DFT results

At the PBEsol ΔSCF on r2SCAN+rVV10 geometries level, a Ti atom (bonded to 4 I, and to O and 2 Ir of the surface) of intact adsorbed TiI4 on Ir(111)-(2×2) with 0.25 ML of O in fcc sites (surface coverage 0.98 nm⁻²) (remark: not checked against measurements; at best metastable, as a reacted form is lower; a bond of the surface opens; less sure for a transition metal in a compound) shows a core-level Ti 2p3/2 binding-energy shift (relative to Ti bonded to 4 I in gaseous titanium tetraiodide, after adding the adsorbate-free surface's work function) of -2.40 eV.

At the PBEsol ΔSCF on r2SCAN+rVV10 geometries level, a surface Ti atom (bonded to H and 5 N; 0.1 Å above the adsorbate-free surface's top heavy atom; one of 2 alike) beside the adsorbed product of the step B2H6 → H* + B2H5* (B2H6 dissociates at its B-H bond) on bare, unpassivated (100) TiN (surface coverage 0.86 nm⁻²) (remark: its lab check passed, but had no case like this; the product may have lower forms) shows a XPS chemical shift of Ti 2p3/2 from the substrate component of 0.13 eV.

At the PBEsol ΔSCF on r2SCAN+rVV10 geometries level, a Ti atom (in Cl2Ti; bonded to 2 Cl, and to 3 Ta of the surface) of the adsorbed product of the step TiCl3* → TiCl2* + Cl* (earlier: TiCl4 dissociates at its bond to Cl) on clean Ta(110) (surface coverage 0.81 nm⁻²) (remark: not checked against measurements; may be in another magnetic state; the product may have lower forms; less sure for a transition metal in a compound) shows a XPS chemical shift of Ti 2p3/2 vs. Ti bonded to 4 Cl in TiCl₄(g) (adsorbate-free surface work function added) of -6.23 eV.

At the r2SCAN ΔSCF on r2SCAN+rVV10 geometries level, a surface Ti atom (bonded to 5 O, and to O of the adsorbate; 1.5 Å below the adsorbate-free surface's top heavy atom) beside the adsorbed product of the step O-Ti(OMe)3* + H2O → O-Ti(OH)(OMe)2* + MeOH (earlier: Ti(OMe)4 monomer binds at O-H and loses OMe as MeOH) on OH-terminated anatase TiO₂(001) (4.7 terminal OH nm⁻²) (surface coverage 0.78 nm⁻²) (remark: its lab check passed, but had no case like this; the real surface's full reconstruction is left out; the product may have lower forms; less sure for a transition metal in a compound) shows a XPS chemical shift of Ti 2p3/2 from the substrate component of -0.08 eV, an initial-state component of the Ti 2p3/2 binding energy shift with respect to the substrate line of -0.10 eV and a Ti 2p3/2 XPS shift due to final-state effects, measured from the substrate's own peak of 0.02 eV.

At the PBEsol ΔSCF on r2SCAN+rVV10 geometries level, a Ti atom (bonded to 4 I, and to Si of the surface) of intact adsorbed TiI4 on adsorbate-free Si(100) with buckled Si-Si dimers in a p(2×2) arrangement (surface coverage 0.85 nm⁻²) (remark: not checked against measurements; at best metastable, as a reacted form is lower; less sure, as electrons probably drifted into a level that the hole pulls down; about the mean of a spin-split line; less sure for a transition metal in a compound) shows a core-level Ti 2p3/2 binding-energy shift (relative to Ti bonded to 4 I in gaseous titanium tetraiodide) of -2.95 eV.

According to RPBE ΔSCF on r2SCAN+rVV10 geometries, a Ti atom (bonded to 4 Cl, and to Co of the surface) of intact adsorbed TiCl4 on bare Co(0001) (coverage 1.19 per nm²) (remark: not checked against measurements; about the mean of a spin-split line; less sure for a transition metal in a compound) has a XPS chemical shift of Ti 2p3/2 vs. Ti bonded to 4 Cl in TiCl₄(g) (adsorbate-free surface work function added) of -5.47 eV.